formula & symmetry & case & theory & remark & mean electron effective mass [m_e] \\
\hline
Ga2TeSe & No. 186 & - & TASK & - & 0.34 \\
Cd2Zn2Se3Te & C2 & - & vdW-DF-cx & - & 0.07 \\
MgBeSi2As4 & I-4 & - & HSE06 & - & 0.36 \\
NaLi2AcP2 & P-3m1 & - & HSE06 & - & 0.47 \\
MnBaS2O8 & No. 148 & - & r2SCAN & doubtful & 8.66 \\
NiSeO3 & Pnma & -4.5% biaxial strain in the (001) plane, other dimensions held & r2SCAN & not the ground state; doubtful & 2.14 \\
C3H9In & No. 86 & - & HSE06+D3(BJ) & - & 1.49 \\
MnCaBaO4 & No. 107 & under uniaxial strain of +1% in the [001] direction & HSE06 & doubtful & 0.44 \\
Sn3Hf2S4Se6 & No. 156 & (0001) plane strained biaxially by +1.5%, remaining dimensions unchanged & LDA & - & 0.47 \\
Cd2Pb4O4BrCl3 & No. 1 & - & r2SCAN+rVV10+SOC & - & 0.51 \\
Ti3Sr2O8 & No. 12 & - & PBEsol & doubtful & 2.08 \\
Sn2RbCsO3 & No. 166 & +3.6% shear deformation between [1-100] and [0001] & LDA & doubtful: the result may have an error that comes from the set-up or the analysis & 0.22 \\
TiAlAgTe4 & No. 82 & - & r2SCAN & - & 0.78 \\
C8H16N2O8S2 & No. 2 & under uniaxial strain of -1.5% in the [001] direction & HSE06+D3 & doubtful & 3.77 \\
Zn2Cd3MgSe6 & No. 156 & - & PBEsol & - & 0.09 \\
SnTi2Ca2O8 & No. 12 & - & mBEEF & doubtful & 2.21 \\
AuK3Cs2O2Te & No. 115 & - & TM & - & 1.13 \\
beta-trilithium tantalate & - & at p = 5 GPa & PBEsol & - & 1.42 \\
AuSrO2 & No. 12 & under uniaxial strain of -1% in the [010] direction & WC & - & 0.45 \\
SrCaB4C4 & P4/nbm & - & PBEsol & - & 0.61 \\
Na3GaI4 & I4/mmm & - & PBEsol & - & 0.28 \\
zinc metatitanate (ZnTiO3) & No. 62 & lattice parameters set to CdTiO3 values & r2SCAN & doubtful & 1.09 \\
Be2Ag4SiGeSe8 & Amm2 & - & LAK & - & 0.21 \\
LiHTe & No. 26 & (100)-plane biaxial strain: +0.75% & rev-vdW-DF2 & doubtful & 0.45 \\